DFT results

formula & space group & system & theory & result \\
\hline
InSn2Se4 & I-42d & - & DFT (PBEsol) & DOS near EF (about ±0.4 eV) 0.264 states/eV per atom \\
CsLiSeO4 & F-43m & (110) surface, 5.8 Å film & hybrid DFT (HSE06) & mean nearest-neighbour (NN) spacing 1.865 Å; film thickness measured between the outermost atomic centers 4.058 Å; minimum atomic pair distance r_min 1.631 Å \\